Computed values

formula, system, functional, remark, reaction energy (to the adsorbed product in its lowest form found) [eV]
Re(0001) with 8.6 O/nm² on the terrace, "etch step *ReO + *O → ReO2(g) (the Re is an adatom, and takes O from the terrace), periodic surface cell, 1.05 nm² in area", rev-vdW-DF2//r2SCAN+rVV10, not checked against measurements, -0.11